Simulation summary

With r2SCAN meta-GGA, we obtain for the zirconium cobalt nitride Zr8Co2N (C2/m, monoclinic) an elastic constant (C44) of 48.5 GPa, an elastic constant (C55) of 52.3 GPa, an elastic constant (C66) of 55.4 GPa, an elastic constant (C15) of -5.0 GPa, an elastic constant (C25) of -18.8 GPa and an elastic constant (C35) of 7.7 GPa.